DFT results

With PET-MAD-S 1.6 (machine-learned potential), we obtain for ordered Zr0.5Ti0.5Ir3 in Fm-3m, No. 225 (uniaxially strained by -0.8% along [001]) a volume per atom of 14.8 Å³/atom.

With HISS, we obtain for ordered ZnSn0.5Si0.5O3 in R3, No. 146 (remark: without LO-TO splitting) a highest-frequency Γ mode without LO–TO splitting of 821 1/cm.

With rev-vdW-DF2, we obtain for BiNO2F6 in Cmmm, No. 65 (remark: doubtful) a hole eff. mass (directional harmonic avg.) of 4.034 m_0.

With DFT (PBEsol), we obtain for GeSn8C in R3m (at 1.5 GPa) a calculated bandgap energy of 0.00 eV.

With r2SCAN meta-GGA, we obtain for GeS2 in P3121 a density of 3.249 g/cm3, a ⟨dNN⟩ of 2.231 Å, a unit-cell parameter a of 5.876 Å, a c of 7.011 Å and a ⟨dNN⟩ (S site, 2-fold coordination) of 2.235 Å. When GeS2 (orthorhombic, Fdd2) is measured, the density is 3.01 g/cm³ (298 K).

With TASK, we obtain for CdAsI in P2_1/m, No. 11 a DOS within ~0.2 eV of EF of 0.175 states/eV per atom.

With rev-vdW-DF2, we obtain for Nb3TeS5 in P31m (remark: without LO-TO splitting) a highest-frequency Γ mode without LO–TO splitting of 378 1/cm.

Calculations on post-perovskite MgSiO3 (uniaxially strained by +1.2% along [100]) with HSE06+BSE yield a RI at 589 nm (incl. excitons) of 1.820. In the lab, unstrained MgSiO3 (enstatite) shows a refractive index of 1.66 (at 589 nm, single listed value).